Calculated properties

Hf2CAl in R3m, rhombohedral by r²SCAN → ρ(300 K) 17.9 micro-ohm cm
Ba3Al2MoO9 in P-3m1, trigonal by r²SCAN+D3(BJ)-ATM → E_form -3.02 eV per atom